Computed values

DFT-r2SCAN gives Cl-for-Cu substitution at the (112)[11̄0] symmetric tilt grain boundary in the θ phase CuAl₂ (replacing copper 0.5 Å from the grain-boundary plane, one solute atom for every 0.83 nm²) (remark: not checked against measurements; the solute relaxes over 1 Å off that site) a solute segregation energy, referenced to a substitutional site in bulk CuAl₂ (negative values favour segregation) of -1.48 eV.